r2SCAN run on Mg5Au6Ge [Cmmm] finished: ρ × λ (worst axis) = 14.9 ×10⁻¹⁶ Ω m²
r2SCAN run on UIrGa [P-62m] finished: stiffness coefficient c11 = 208 GPa, stiffness coefficient c12 = 88.7 GPa, stiffness coefficient c13 = 132 GPa, stiffness coefficient c33 = 245 GPa, stiffness coefficient c44 = 62.2 GPa
r2SCAN+rVV10 run on Co(SCN)2 [C2/m] finished: per-atom electron population of the occupied Co(3d) states = 7.3, cobalt 3d band centre (filled states only, valence band top at zero) = -2.42 eV, per-atom electron population of the occupied C(2p) states = 2.1, carbon 2p band centre (filled states only, valence band top at zero) = -4.97 eV, per-atom electron population of the occupied N(2p) states = 3.7, nitrogen 2p band centre (filled states only, valence band top at zero) = -4.75 eV
r2SCAN run on TiPt3Al [C2/c] finished: real part of the relative permittivity at 633 nm = 3.3, optical dielectric constant (imaginary part, 633 nm) = 27